Calculated properties

W(CO)6/N2O process for W, W(CO)6(g) + 6 N2O(g) → W(s) + 6 CO2(g) + 6 N2(g) by ωB97M(2) with measured sublimation enthalpies (remark: the same calculation in ωB97M-V missed its lab check) → enthalpy change of the reaction at 298 K -19.33 eV